Calculated properties

When an antipolar o-HfO₂ (100) film (Pbca, freestanding, 6 cation layers thick) (both surfaces with 1 × (2 F in place of one O) per 26 Å² cell each, indexed to a 10.0 Å × 5.2 Å × 5.0 Å cell) is calculated with r2SCAN+rVV10 (remark: not checked against measurements), the surface energy (mean of both faces, relative to the crystal and free HF and H2O at 0 K) is 0.68 J/m², the energy relative to the bulk monoclinic (P21/c) phase and free HF and H2O at 0 K is 208.9 meV per cation, the energy of the crystal that it was cut from relative to the bulk monoclinic (P21/c) phase is 24.0 meV per cation, the energy change from the bare film (per O replaced by 2 F, taking up HF and giving off H2O, negative if favorable) is -2.781 eV, the magnitude of the difference between its faces' vacuum levels is 0.00 eV and the change in ionisation energy from the bare film (from the bulk band edge, mean of both faces) is 1.23 eV.
We ran LDA on r2SCAN+rVV10 geometries on a freestanding Hf₀.₅Zr₀.₅O₂ membrane with (1̄11) faces and 5 cation layers, derived from the monoclinic P21/c polymorph (ordering: alternating Hf/Zr planes, cell: 2×1, adsorbates: none) (remark: not checked against measurements) and found that its surface energy (mean of both faces) is 1.34 J/m², its energy relative to the bulk monoclinic (P21/c) phase is 368.5 meV per cation and its magnitude of the difference between its faces' vacuum levels is 0.00 eV.
We ran PBEsol on r2SCAN+rVV10 geometries on a freestanding ZrO₂ membrane with (010) faces and 6 cation layers, derived from the monoclinic P21/c polymorph (2 O replaced by NH on each surface per 27 Å² cell) (remark: not checked against measurements) and found that its surface energy (mean of both faces, relative to the crystal and free NH3 and H2O at 0 K) is 2.50 J/m², its energy relative to the bulk monoclinic (P21/c) phase and free NH3 and H2O at 0 K is 696.6 meV per cation and its energy change from the bare film (per O replaced by NH, taking up NH3 and giving off H2O, negative if favorable) is 0.977 eV.